DFT results

When BeSiAsP in I212121 is calculated with r²SCAN, the elastic constant (C11) is 162 GPa, the elastic constant (C12) is 55.5 GPa, the elastic constant (C13) is 57.3 GPa, the elastic constant (C22) is 159 GPa, the elastic constant (C23) is 56.4 GPa and the elastic constant (C33) is 163 GPa.

When Ba$_4$CuZn in P4/mmm is calculated with r2SCAN+rVV10, the unscreened plasma energy of free electrons is 2.90 eV, the least unscreened plasma energy over polarisations is 2.04 eV, the lowest plasmon is 7.73 eV, the plasmonic quality −ε1/ε2 at 633 nm is 0.48, the sunlight absorbed by an opaque piece is 46 % and the daylight through a 10 nm film is 46 %.

When Y$_3$Zn$_3$Sn$_2$ in Cmcm is calculated with r²SCAN, the resistivity times mean free path along worst axis is 36.9 ×10⁻¹⁶ Ω m² and the spin polarisation of current is 34 %.

We ran r²SCAN on Ti$_6$Mo$_2$Zn in C2/m and found that its computed band gap is 0.00 eV.

We ran r2SCAN shifted to the HSE06 gap on Ho2O3 in C2/m (remark: 4f levels left out) and found that its onset of direct absorption at 1 per μm is 5.92 eV, its computed onset above band gap is 0.29 eV, its onset of direct absorption at 10 per μm is 6.51 eV, its direct absorption at 589 nm is 0.00 per μm and its efficiency of an ideal solar cell 0.5 μm thick by direct absorption is 0.0 %.

When Ca2Cu4Al5 in Fmmm is calculated with r²SCAN, the colour CIELAB (L*) is 80, the colour CIELAB (a*) is 2, the colour CIELAB (b*) is 0.00 and the colour CIELAB (C*) is 2.

We ran r²SCAN on Rb$_3$AlF$_6$ in C2/m and found that its mean Bader charge (Rb) is 0.91 e, its mean Bader charge (Al) is 2.63 e and its mean Bader charge (F) is -0.89 e.

When CuAl in P2$_1$/m is calculated with r²SCAN, the electrons per atom (filled shells, Cu 3d) is 9.7, the band centre from the Fermi level (filled shells, Cu 3d) is -3.89 eV, the electrons per atom (filled shells, Al 3p) is 2.4 and the band centre from the Fermi level (filled shells, Al 3p) is -4.26 eV.

We ran r²SCAN on ZrPd6Al5 in Cmmm and found that its reflectance (450 nm) is 50 %, its reflectance (550 nm) is 55 %, its reflectance (633 nm) is 57 % and its reflectance (650 nm) is 58 %.

When LiTlPb$_2$I$_6$ in R3 is calculated with r2SCAN+rVV10, the energy above hull is 49 meV/atom, the cohesive energy is 2.70 eV/atom, the density is 5.66 g/cm³ and the formation energy with spin-orbit coupling is -0.741 eV/atom.

We ran r2SCAN+U shifted to the HSE06 gap on Co(BF$_4$)F in C2/c and found that its onset of direct absorption at 1 per μm is 6.05 eV, its computed onset above band gap is 1.03 eV, its onset of direct absorption at 10 per μm is 6.51 eV, its direct absorption at 589 nm is 0.00 per μm and its efficiency of an ideal solar cell 0.5 μm thick by direct absorption is 0.0 %.

When Na$_2$PdIn$_8$ in P4/mmm is calculated with r²SCAN, the colour CIELAB (L*) is 93, the colour CIELAB (a*) is 0.00, the colour CIELAB (b*) is -1 and the colour CIELAB (C*) is 1.